Computed values

crystal  symmetry  system  functional  lattice thermal conductivity along the most conductive direction at 300 K from the Boltzmann transport equation with HSE06 [W/m-K]  average lattice thermal conductivity without isotope scattering at 300 K from the Boltzmann transport equation using HSE06 [W/m-K]  relative weight of the four-phonon channel in the scattering of phonons that carry heat, from HSE06-based Boltzmann transport at 300 K [%]  mean free path above which phonons carry half of the heat at 300 K (Boltzmann transport, HSE06) [nm]  300 K lattice thermal conductivity (LTC) along a from the Peierls–Boltzmann equation using HSE06 [W/m-K]  HSE06 phonon thermal conductivity in the b direction at 300 K from Boltzmann transport theory [W/m-K]
ZnGa2GeN4  I-42m, No. 121  temperature: 300  hybrid DFT (HSE06)  89.98  97.58  3.0  331.1  86.54  86.54